{"compound": "Mo incorporated on the Si sublattice where Si-terminated CoSi2(111) meets β-Si3N4(0001) in a coincidence lattice", "system": "substituting for Si 2.3 Å from the interface plane, one solute atom per 0.49 nm², matched at 4:1 surface cells, rotated by 0°, Si3N4 strained by -1.2% and -1.2%", "method": "r2SCAN meta-GGA", "remark": "not checked against measurements; an idealized interface, with no sites tried inside the Si3N4; depends on the coverage, as the cell is narrow", "segregation energy from a substitutional site in bulk CoSi2 (negative if bound) [eV]": 0.02}
{"compound": "Mn substituting for Co at the coincidence interface of Si-terminated CoSi2(111) with N-terminated wurtzite AlN(000-1)", "system": "substitution at the most open Co site, coverage one solute per 1.10 nm², 9 and 13 surface cells matched, relative rotation 13.9°, AlN strained 0.7% and 0.7%", "method": "r2SCAN meta-GGA", "remark": "not checked against measurements; an idealized interface, with no sites tried inside the AlN", "segregation energy from a substitutional site in bulk CoSi2 (negative if bound) [eV]": -0.63}
{"compound": "Ta substituting for Si at the coincidence interface of Si-terminated CoSi2(111) with Ta-terminated WC-type TaN(0001)", "system": "substituting on the most open Si site, one solute atom per 0.86 nm², matched at 7:12 surface cells, rotated by 10.9°, TaN strained by -2.2% and -2.2%", "method": "r2SCAN meta-GGA", "remark": "not checked against measurements; an idealized interface, with no sites tried inside the TaN", "segregation energy from a substitutional site in bulk CoSi2 (negative if bound) [eV]": 1.42}
{"compound": "Mn substituting for Co at the Si-terminated CoSi2(111)/bilayer graphene coincidence interface", "system": "one solute atom per 1.10 nm², matched at 3:7 surface cells, rotated by 10.9°, graphene strained by 0.1% and 0.1%", "method": "r2SCAN+rVV10", "remark": "not checked against measurements; an idealized interface, with no sites tried inside the graphene", "segregation energy from a substitutional site in bulk CoSi2 (negative if bound) (most stable site) [eV]": -0.45}
{"compound": "S substituting for Co at the Σ3 (112)[1-10] symmetric tilt grain boundary in fluorite CoSi2", "system": "substituting for Co 1.2 Å from the boundary plane, one solute atom per 1.04 nm²", "method": "r2SCAN meta-GGA", "remark": "not checked against measurements", "segregation energy from a substitutional site in bulk CoSi2 (negative if bound) [eV]": 0.12}
{"compound": "P substituting for Co at the coincidence interface of Si-terminated CoSi2(111) with bcc Ta(110)", "system": "solute replaces Co, solute–interface distance 0.6 Å, concentration 1 atom per 1.22 nm², surface meshes matched 5:8, azimuthal rotation 24.7°, epitaxial strains in Ta of 0.5% and -1.5%", "method": "r2SCAN meta-GGA", "remark": "not checked against measurements; an idealized interface, with no sites tried inside the Ta; the solute relaxes over 1 Å off that site", "segregation energy from a substitutional site in bulk CoSi2 (negative if bound) [eV]": 0.29}